Simulation summary

| Crystal | Space group | System | Method | Remark | Defect-induced change in the 2p binding energy of one sulfur atom 0.0 Å from the center of the defect (initial-state model, relative to the perfect crystal) [eV] | Initial-state S 2p core-level shift (CLS) in binding energy vs. pristine bulk, mean over 2 atoms 2.2 Å from the defect centre [eV] | Defect-induced change in the 2p binding energy of one sulfur atom 2.6 Å from the center of the defect (initial-state model, relative to the perfect crystal) [eV] | Defect-induced change in the 2p binding energy of one sulfur atom 3.2 Å from the center of the defect (initial-state model, relative to the perfect crystal) [eV] | Initial-state Zn 2p BE shift vs. pristine bulk (one atom at 3.3 Å from the defect center, lower-valued of 2 distinct environments there) [eV] | Initial-state ΔE_B(Zn 2p) w.r.t. perfect crystal (avg. of 2 atoms at r = 3.3 Å from defect center, higher-valued of 2 site types at this r) [eV] |
|---|---|---|---|---|---|---|---|---|---|---|
| zinc-blende ZnS | F-43m | S on Zn's site, charge 0 | r2SCAN | such values missed their lab check, which had only other elements | 1.41 | 0.85 | -0.19 | -1.03 | -0.10 | 0.07 |